When As17Se71.5Si11.5 glass is calculated with r²SCAN+D3 (remark: a learned potential made the glass), the energy of formation per atom is -0.135 eV/atom.
When SnO2-In2O3-GeO2 glass (29.4 mol% GeO2 and 22.7 mol% In2O3, balance SnO2) is calculated with r²SCAN with HSE06's shift (remark: a learned potential made the glass), the refractive index (633 nm) is 2.002.
When Si0.69Zr0.21Y0.1OxNy glass (N/(N+O) = 0.61) is calculated with r²SCAN (remark: a learned potential made the glass), the low-frequency dielectric constant is 12.1.
When amorphous Si59Ta30La11 oxynitride with 19% N is calculated with HSE (remark: a learned potential made the glass), the calculated gap with tail states is 3.92 eV.
We ran r²SCAN+rVV10 on Sb34Se16Te50 glass (remark: a learned potential made the glass) and found that its density (d) is 5.728 g/cm3, its Young's modulus is 20.3 GPa, its CN_avg is 2.61, its mean nearest-neighbour bond distance is 2.834 Å and its ΔE_form is -0.0329 eV/atom.
We ran r²SCAN+rVV10 on Na2O/ZnO-doped SiO2 glass (17.6 mol% Na2O and 5.9 mol% ZnO) (remark: a learned potential made the glass) and found that its density (d) is 2.437 g/cm3, its Young's modulus is 52.5 GPa, its ⟨CN_cation⟩ is 4.24, its mean nearest-neighbour bond distance is 1.902 Å and its ΔE_form is -2.77 eV/atom.
When amorphous Ge23S77 is calculated with r²SCAN with HSE06's shift (remark: a learned potential made the glass; this method failed a lab check: Tauc gap, between like materials), the calculated band gap energy by the Tauc method is 2.54 eV.
When Si0.33H0.3N0.29C0.08 glass (2.342 g/cc) is calculated with r²SCAN+rVV10 (remark: a learned potential made the glass), the Young's modulus is 139 GPa, the mean nearest-neighbour bond distance is 1.785 Å, the ΔE_form is -0.559 eV/atom and the hydrostatic stress (compression positive) is -0.086 GPa.
When SiO2-SrO-Y2O3 glass (33.9 mol% SrO and 17 mol% Y2O3, balance SiO2) is calculated with HSE (remark: a learned potential made the glass), the calculated gap with tail states is 5.40 eV.
We ran r²SCAN with HSE06's shift on SiO2-MgO-ZrO2-Al2O3 glass (20.1 mol% MgO, 15.9 mol% ZrO2 and 5.8 mol% Al2O3, balance SiO2) (remark: a learned potential made the glass) and found that its calculated band gap energy by the Tauc method is 5.87 eV and its refractive index (633 nm) is 1.659.
We ran r²SCAN on Hf0.76Y0.18La0.06OxNy glass (N/(N+O) = 0.24) (remark: a learned potential made the glass) and found that its low-frequency dielectric constant is 21.4.
We ran r²SCAN+rVV10 on Si0.93Zn0.07O1.93 glass (remark: a learned potential made the glass) and found that its density (d) is 2.329 g/cm3, its Young's modulus is 62.4 GPa, its ⟨CN_cation⟩ is 3.93, its mean nearest-neighbour bond distance is 1.630 Å and its ΔE_form is -2.90 eV/atom.
We ran r²SCAN with HSE06's shift on SiO2-ZrO2-Al2O3-TiO2 glass (27.1 mol% ZrO2, 24.9 mol% TiO2 and 13 mol% Al2O3, balance SiO2) (remark: a learned potential made the glass) and found that its calculated band gap energy by the Tauc method is 4.69 eV and its refractive index (633 nm) is 1.861.
We ran r²SCAN+rVV10 on Ag22As29Ge19Se30 glass (remark: a learned potential made the glass) and found that its density (d) is 5.807 g/cm3, its Young's modulus is 35.2 GPa, its CN_avg is 3.97, its mean nearest-neighbour bond distance is 2.595 Å and its ΔE_form is -0.0144 eV/atom.
When Hf0.69Si0.31O2 glass is calculated with r²SCAN+rVV10 (remark: a learned potential made the glass), the density (d) is 7.110 g/cm3, the Young's modulus is 116 GPa, the ⟨CN_cation⟩ is 5.57, the mean nearest-neighbour bond distance is 1.994 Å and the ΔE_form is -3.46 eV/atom.
When In2O3-ZnO-GeO2-SiO2 glass (26.7 mol% ZnO, 20 mol% GeO2 and 20 mol% SiO2, balance In2O3) is calculated with r²SCAN+rVV10 (remark: a learned potential made the glass), the density (d) is 5.581 g/cm3, the Young's modulus is 88.4 GPa, the ⟨CN_cation⟩ is 4.90, the mean nearest-neighbour bond distance is 2.013 Å and the ΔE_form is -1.95 eV/atom.
We ran r²SCAN with HSE06's shift on Se67Si33 glass (remark: a learned potential made the glass) and found that its refractive index (1550 nm) is 2.101.
When Nb0.77Al0.23O2.27 glass is calculated with r²SCAN with HSE06's shift (remark: a learned potential made the glass), the calculated band gap energy by the Tauc method is 4.27 eV and the refractive index (633 nm) is 2.033.
When In0.86Zn0.09W0.05O1.53 glass is calculated with r²SCAN+rVV10 (remark: a learned potential made the glass), the density (d) is 6.914 g/cm3, the Young's modulus is 107 GPa, the ⟨CN_cation⟩ is 5.58, the mean nearest-neighbour bond distance is 2.136 Å and the ΔE_form is -1.80 eV/atom.
When amorphous Si65B35 oxynitride with 54% N is calculated with r²SCAN (remark: a learned potential made the glass), the low-frequency dielectric constant is 5.72.
We ran r²SCAN on Zr0.77Ge0.05Te0.18O2 glass (remark: a learned potential made the glass) and found that its low-frequency dielectric constant is 20.9.
When TiO2-PbO-TeO2 glass (41 mol% TeO2 and 15 mol% PbO, balance TiO2) is calculated with r²SCAN+rVV10 (remark: a learned potential made the glass), the density (d) is 5.434 g/cm3, the Young's modulus is 63.4 GPa, the ⟨CN_cation⟩ is 5.04, the mean nearest-neighbour bond distance is 2.065 Å and the ΔE_form is -2.15 eV/atom.
When B11Co61Cu9Si19 glass is calculated with r²SCAN (remark: a learned potential made the glass), the density (d) is 7.646 g/cm3, the CN_avg is 11.9, the mean nearest-neighbour bond distance is 2.449 Å and the ΔE_form is -0.0565 eV/atom.
When HfO2-Ta2O5-Y2O3 glass (22.3 mol% Ta2O5 and 21.6 mol% Y2O3, balance HfO2) is calculated with r²SCAN+rVV10 (remark: a learned potential made the glass), the density (d) is 7.857 g/cm3, the Young's modulus is 119 GPa, the ⟨CN_cation⟩ is 6.37, the mean nearest-neighbour bond distance is 2.140 Å and the ΔE_form is -3.56 eV/atom.